| Compound | Case | Method | Remark | Molybdenum 4d content of the orbital containing the added electron in the relaxed negative ion [%] | Molybdenum 5s content of the orbital containing the added electron in the relaxed negative ion [%] | rms radius of the added electron's orbital at the anion equilibrium geometry [Å] |
|---|---|---|---|---|---|---|
| gaseous MoF2(OH) | name: difluoro(hydroxo)molybdenum | ωB97M-V//ωB97X-D3(BJ) | a ground state's spin is unsure | 53 | 43 | 2.0 |